First-principles data

As$_{8}$P$_{8}$Te$_{4}$ (P$\bar{1}$, triclinic); r2SCAN; static dielectric constant 8.3